DFT results

melt-quenched amorphous InGaZnO4 (quench rate 270 K/ps), Zn atom (bonded to 4 O; 3.92 Å from the defect) at an O vacancy (charge 0; the missing O was bonded to 1 In, 2 Ga and 1 Zn; nearest metals Ga at 1.5 Å, Zn at 1.7 Å, Ga at 2.4 Å, In at 2.5 Å and In at 3.5 Å); HSE06 on r2SCAN geometries (remark: such values missed their lab check; a learned potential made the glass); quadrupole coupling C_Q of ⁶⁷Zn -13.4 MHz